DFT results

MgNbPt2 (1 1 0) surface (P4/mmm), 8.1 Å thick layer; optB88-vdW; density of states within about 0.2 eV of the Fermi level 0.751 states/eV per atom
HfCu2 (I4/mmm), (110) surface, 9.2 Å film; LDA; density of states within about 0.2 eV of the Fermi level 0.471 states/eV per atom
Sr2CuO2ClI (1 0 0) surface (I4mm), 4.0 Å thick layer; PBEsol; density of states within about 0.2 eV of the Fermi level 0.220 states/eV per atom
BaAuIn2Ge (1 0 0) surface (I4mm), 7.0 Å thick layer; r²SCAN; density of states within about 0.2 eV of the Fermi level 0.431 states/eV per atom
Au4Cu4In (I4/m); HSE06; density of states within about 0.2 eV of the Fermi level 0.193 states/eV per atom
Sr2In3 (1 0 0) surface (Fdd2), 11.3 Å thick layer; r²SCAN; density of states within about 0.2 eV of the Fermi level 0.617 states/eV per atom
BaGaAl (11-20) surface (P-6m2), 17.7 Å thick layer; r²SCAN+D3(BJ)-ATM; density of states within about 0.2 eV of the Fermi level 0.628 states/eV per atom
Nb6WPt (I4/mmm); SOGGA; density of states within about 0.2 eV of the Fermi level 0.752 states/eV per atom
Sr3Au2Sn (1 0 1) surface (P4/mmm), 7.2 Å thick layer; HSE06; density of states within about 0.2 eV of the Fermi level 0.340 states/eV per atom
TaPd5Al4 (1 1 0) surface (P4/mmm), 8.4 Å thick layer; HSE06; density of states within about 0.2 eV of the Fermi level 0.392 states/eV per atom
CeRhPb (P-62m); r²SCAN; density of states within about 0.2 eV of the Fermi level 1.402 states/eV per atom; spin polarisation near the Fermi level 52.49 %; largest spin moment on one atom 0.714 μB
Ti6PtTe2 (10-10) surface (P-62m), 18.7 Å thick layer; r²SCAN+SOC; density of states within about 0.2 eV of the Fermi level 0.966 states/eV per atom